At the r²SCAN with semicore states level, an O atom (bonded to 2 In, 1 Ga and 1 Zn at 1.94 to 2.24 Å) (the 3rd highest in coupling of 3 such) in amorphous In-Ga-Zn oxide (In:Ga:Zn = 2:2:1) (defect-free, quenched sample 1) (remark: such values missed their lab check; a learned potential made the glass) shows a quadrupole coupling C_Q of ¹⁷O of -1.09 MHz.
At the r²SCAN+rVV10//PBE0-D3(BJ) level, the gas-phase reaction CH2CHOH → CH2CHO + H (remark: not checked against measurements) shows a reaction enthalpy at 298 K of 333.5 kJ/mol.
According to optB88-vdW//rev-vdW-DF2, COH(ads) → OH(ads) + C(ads) on mixed-terminated (Si/Ti) Ti₅Si₃(0001) (remark: the same calculation in rev-vdW-DF2 missed its lab check; the program warned about an electronic state; its magnetic state may differ from rev-vdW-DF2's) has an activation barrier from the adsorbed reactant of 0.44 eV.
At the harmonic transition-state theory on rev-vdW-DF2 level, the surface reaction CH₃N* → CH₂N* + H* on the Si-terminated MnP-type RhSi(011) surface (axes b < a < c) (remark: this method missed its lab check on barriers) shows a log10 of the forward rate constant in s⁻¹ (200 °C) of 9.4, a log10 of the forward rate constant in s⁻¹ (300 °C) of 9.9, a log10 of the forward rate constant in s⁻¹ (400 °C) of 10.3 and a log10 of the backward rate constant in s⁻¹ (300 °C, per site at unit coverages) of 7.3.
At the PBE0-D3(BJ)//ωB97X-D3(BJ) level, dissociative ionization of gas-phase CCl₃I by electron impact to give CCl₂I⁺ + Cl + 2e⁻ shows a thermochemical threshold energy at 0 K of 10.59 eV.
At the RPBE//rev-vdW-DF2 level, the reaction SiH3SiH2SiH2* → SiH3SiH2* + SiH2* on Si-terminated NiSi2(111) (remark: not checked against measurements) shows a reaction energy (each species adsorbed separately) of -0.17 eV.
At the LDA on r²SCAN+rVV10 geometries level, an m-Hf₀.₅Zr₀.₅O₂ (111) slab in vacuum (P21/c, 3 cation layers) (alternating planes of hafnium and zirconium, uptake of 4 H₂O per 49 Å² cell on each face) (remark: not checked against measurements; sensitive to the arrangement of H) shows a magnitude of the difference between its faces' vacuum levels of 0.11 eV.
According to r²SCAN+rVV10, a shorted capacitor of polar (Pca21) Hf0.5Zr0.5O2 (111) between Ru(0001) electrodes (6 cation planes thick, ordered alloy, hcp Ru strained to fit the film, abrupt single-domain model, polarization counted from cubic fluorite, polarized from bottom to top, with one O vacancy just under cation plane 3 from the bottom (by its place in the cubic fluorite), on a site that is threefold in the bulk, one per 45 Å², neutral cell) (remark: not checked against measurements) has a distance from the emptied site to the nearest Zr (after relaxation) of 2.32 Å, a distance from the emptied site to the nearest O (after relaxation) of 2.19 Å and a distance from the emptied site to the nearest Hf (after relaxation) of 2.33 Å.
According to LAK + Boltzmann transport with a constant mean free path, Y₃Zn₁₁ in Immm, No. 71 (r2SCAN-optimized geometry with lattice parameters a < b < c) (remark: the same calculation in r2SCAN missed its lab check; a component's sign depends on the scattering that is assumed) has an ordinary weak-field Hall coefficient at 295 K (negative if electron-like) (field along a) of 5.04 ×10⁻¹⁰ m³/C, an ordinary weak-field Hall coefficient at 295 K (negative if electron-like) (field along b) of -0.219 ×10⁻¹⁰ m³/C, an ordinary weak-field Hall coefficient at 295 K (negative if electron-like) (field along c) of 0.915 ×10⁻¹⁰ m³/C and an ordinary weak-field Hall coefficient at 295 K (negative if electron-like) (averaged over directions) of 1.91 ×10⁻¹⁰ m³/C.
At the transition-state theory on optB88-vdW//r²SCAN+rVV10 level, the reaction H2 → H* + H* (on the surface's metal atoms) on W(110)-(2×1)-O (0.5 ML, threefold hollow sites) (10 Pa gas pressure, 1.13 nm² cell) (remark: r2SCAN+rVV10 missed its lab check on barriers; assumes that the H is carried off) shows a log10 of the net rate per site in s⁻¹, ignoring competing reactions (150 °C) of 2.6, a log10 of the net rate per site in s⁻¹, ignoring competing reactions (250 °C) of 2.8, a log10 of the net rate per site in s⁻¹, ignoring competing reactions (350 °C) of 3.0 and a log10 of the net rate per site in s⁻¹, ignoring competing reactions (450 °C) of 3.1.
According to r²SCAN, Zn replacing La (Zn_La) in A-type La₂O₃ (μ_tot(q = -2) = 1 μB, μ_tot(q = -3) = 0 μB) (remark: one charge is never the lowest (negative U); this method missed its lab check) has a transition level above valence band (-2/-3) of 3.64 eV and a transition level below conduction band (-2/-3) of 0.58 eV.
At the ωB97M-V//ωB97X-D3(BJ) level, the OH⁻ + WF₃ fragmentation channel in DEA to gaseous WF₃(OH) (remark: not checked against measurements; a ground state's spin is unsure) shows a thermochemical threshold energy at 0 K of 2.92 eV.
According to r²SCAN ΔSCF on r²SCAN+rVV10 geometries, a C atom (in C2H6Al; bonded to 3 H and Al) of reacted AlMe3 (split into C2H6Al (on Ge and Si) and CH3 (on Si)) on clean, dimerized Si₀.₅Ge₀.₅(100) with p(2x2) dimer buckling (surface coverage 0.82 nm⁻²) (remark: not checked against measurements; one random arrangement of the alloy; other products may be lower) has a core-level C 1s binding-energy shift (relative to C bonded to 3 H and Al in gaseous AlMe3) of -0.70 eV, an initial-state part of the C 1s shift (relative to C bonded to 3 H and Al in gaseous AlMe3) of 1.44 eV and a final-state (screening) part of the C 1s shift (relative to C bonded to 3 H and Al in gaseous AlMe3) of -2.14 eV.
According to PBE0-D3(BJ)//ωB97X-D3(BJ), gaseous TaCl4(OH) (name: tetrachloro(hydroxo)tantalum) (remark: not checked against measurements) has a vertical ionization energy of 10.81 eV, an adiabatic ionization energy of 9.86 eV, a vertical electron affinity of 1.98 eV, an adiabatic electron affinity of 2.23 eV and an anion vertical detachment energy of 2.58 eV.
According to r²SCAN+rVV10, HfI4 adsorbed on fluorinated monoclinic HfO2(-111), with 18.3 F per nm² (coverage 0.76 per nm², reacted: split into HfI3 (on F) and I (on Hf), 1 Hf-I bond opened) (remark: not checked against measurements; the surface is metastable, as it has a lower form; other products may be lower) has a reactive adsorption energy from the gas (negative if exothermic) of -1.49 eV.
According to HSE06 (relaxed in HSE06), H interstitial in an amorphous Ga-Zn mixed oxide (Ga:Zn = 1:2 by moles of metal) (averaged across sites) (remark: a learned potential made the glass; not checked against measurements; some of its traps are shallow in r2SCAN, and may ionise in a larger cell) has an energy as a hydroxyl beside two trapped electrons less that as a hydride (charge -1) of -0.11 eV.
At the rev-vdW-DF2//r²SCAN+rVV10 level, the etch step *IrF4 + *F → IrF5(g) (the Ir is an adatom, and takes F from the terrace) on Ir(111) with 1.0 F/nm² on the terrace (lateral cell area of 1.02 nm²) (remark: not checked against measurements; a higher saddle may lie on the way; other bonds change too; the open-shell product is less sure) shows an overall barrier (largest rise from any state to a later one, desorption included) of 3.61 eV.
According to RPBE//rev-vdW-DF2, TiCl₃ on N/Ti-terminated TiN(100) (remark: the same calculation in rev-vdW-DF2 missed its lab check on binding energies) has a harmonic free energy of adsorption at 10 Pa (200 °C) of -0.40 eV, a harmonic free energy of adsorption at 10 Pa (300 °C) of -0.12 eV and a harmonic free energy of adsorption at 10 Pa (400 °C) of 0.16 eV.
At the r²SCAN+rVV10 level, polar o-Hf₀.₅Zr₀.₅O₂ with 12.5% of the cations replaced by La and 3.12% of the O sites left vacant as compensation (fully relaxed, one Hf₁₄Zr₁₄La₄O₆₂ special quasirandom structure (SQS), single-domain, x_1 along the long axis and x_3 along P, with P referenced to fluorite) (remark: not checked against measurements) shows a piezoelectric constant e31 of -1.44 C/m², a piezoelectric constant e32 of -1.67 C/m², a piezoelectric constant e15 of 0.09 C/m² and a piezoelectric constant e24 of 0.49 C/m².
According to r²SCAN on HSE06 geometries, Cu replacing Si (Cu_Si) in 4H-CSi (4H polytype, charge +1, spin 1, on the hexagonal site of Si, about C1 symmetry, nucleus: Cu with 4 C at 2.00 to 2.02 Å, part of the defect, 2.01 Å from the atom with the most spin) (remark: transition-metal guests' couplings missed their lab check; the orbital term is left out, and may be large) has an axial ⁶³Cu hyperfine coupling b (A∥ = a + 2b) of -39.1 MHz.
According to optB88-vdW//r²SCAN+rVV10, the reaction [C6H6N]* + MoO2Cl2 → Cl* + [C6H6N]MoO2Cl at a full inhibitor layer of aniline (bound by aniline + OH* → C6H6N* + H2O; 4.3 per nm²) on amorphous InGaZnO₄ with 6.9×10¹⁴ OH/cm² (lateral cell area: 1.16 nm²) (remark: not checked against measurements; from a constrained structure, not a true saddle; one patch of a glass that a learned potential made; the slab has a lower form) has a transition-state energy (relative to the separated reactants) of 0.01 eV and an activation barrier (from the adsorbed state) of 0.75 eV.
At the dielectric-dependent range-separated hybrid r²SCAN level, Se-substitutional C in freestanding ML 2H-WSe₂ (remark: such values missed their lab check) shows a transition level above valence band (0/-1) of 1.50 eV, a transition level below conduction band (0/-1) of 1.07 eV, a transition level relative to the vacuum level (0/-1) of -4.26 eV, a transition level above valence band (-1/-2) of 2.65 eV, a transition level below conduction band (-1/-2) of -0.08 eV and a transition level relative to the vacuum level (-1/-2) of -3.11 eV.
According to one-shot HSE06 on r²SCAN+rVV10 orbitals and geometries, a freestanding rutile-type TiO₂ (P42/mnm) nanosheet with (110) faces and a thickness of 4 cation layers (2×1 surface unit cell, area 38 Å², NH₃ adsorbed on both sides, 2 on each) (remark: not checked against measurements) has a surface energy (mean of both faces, relative to the crystal and free NH3 at 0 K) of -0.01 J/m² and an energy change from the bare film (per NH3 taken up, negative if favorable) of -0.564 eV.
At the transition-state theory on r²SCAN+rVV10 level, bis(ethylcyclopentadienyl)ruthenium adsorbed on a full inhibitor layer of bis(dimethylamino)dimethylsilane (bound by SiMe2(NMe2)2 + 2 H* → SiC4H13N* + C2H7N; 2.0 per nm²), less one molecule per cell, on OH-terminated a-WO₃ (4.1 OH/nm²) as a model for tungsten native oxide (10 Pa gas pressure, 1.46 nm² cell) (remark: not checked against measurements; one patch of a glass that a learned potential made; with estimated vibrations) shows a log10 of the equilibrium fractional coverage by the intact molecule, ignoring reactions (250 °C) of -4.7.